Task: estimate the HSE06-D3(BJ)//r²SCAN+rVV10 result for the reaction O-H* + MoCp2H2 → O-MoH(C5H5)2* + H2 (MoCp2H2 = bis(cyclopentadienyl)dihydridomolybdenum) at a full inhibitor layer of bis(dimethylamino)dimethylsilane (bound by SiMe2(NMe2)2 + H* → SiC4H12N* + C2H7N; 2.1 per nm²) on amorphous SiO2 with 4.1 OH per nm² (1.45 nm² cell) (remark: not checked against measurements; a spectator ligand has slipped on or left its metal; an unconfirmed saddle; one patch of a glass that a learned potential made; the slab has a lower form).
Answer: ETS − E(separated reactants) 2.36 eV, surface reaction barrier starting from the adsorbed state 3.24 eV and transition-state destabilization by the inhibitor (positive if raised), inhibited minus uninhibited surface at their respective best sites 2.11 eV